Calculated properties

r²SCAN gives substitutional P on the Sc site at the Σ5 (310)[001] symmetric tilt grain boundary in L1₂-ordered Al3Sc (area per solute atom of 1.06 nm²) (remark: not checked against measurements; the solute relaxes over 1 Å off that site) a lowest segregation energy, referenced to a substitutional site in bulk Al3Sc (negative values favour segregation) of -1.59 eV.
r²SCAN predicts that S-for-Al substitution at the CSL interface of Al3Sc(111) and N-terminated TiN(111) (on the most open Al position, 1 solute per 0.87 nm², 1:4 surface-cell ratio, 0° in-plane rotation, TiN under -3.4% and -3.4% strain) (remark: not checked against measurements; an idealized interface, with no sites tried inside the TiN) has a ΔE_seg from a substitutional site in bulk Al3Sc (negative = attractive) of -0.51 eV.